Simulation summary

| formula | space group | case | method | result |
|---|---|---|---|---|
| Au2Al | - | (110) film, about 10 Å thick | DFT-HSE06 | calculated band gap Eg 0.00 eV |
| cerium sesquisulfide | - | (001) slab, thickness ~8 Å, Se replacing the outermost S atoms | DFT-PBEsol | WF 3.78 eV |
| Hf3 S8 Zr1 | Cm | - | r2SCAN+D3(BJ) | atomic volume 22.6 A^3/atom |
| Hg4SiSe6 | Cc | neutral Si vacancy, 44-atom cell | DFT (LDA) | calculated electronic gap between occupied and empty levels 0.103 eV |
| delafossite copper indium oxide | - | Lu substituting for In (LuIn), on 1 of 7 sublattice sites | DFT-PBEsol | substitution energy -4.64 eV |
| YCu2Si2 | I4/mmm | (100) surface, 5.9 Å film | DFT-PBEsol | average DOS within approximately ±0.2 eV of the Fermi level 0.570 states/eV per atom |
| Ba3 Cl2 Sn1 | Immm | - | DFT-r2SCAN | length of lattice vector a 4.939 Å; lattice parameter b 6.752 Å; lattice parameter c 13.88 Å; mass density 4.316 g/cm^3; average nearest-neighbour interatomic distance 3.371 Å; shortest nearest-neighbor distance 3.366 Å |
| Pd2Sn4Sb | R-3m | Ag substituting for Pd, 1 in 8 | DFT-PBEsol | average DOS within approximately ±0.4 eV of the Fermi level 0.470 states/eV per atom |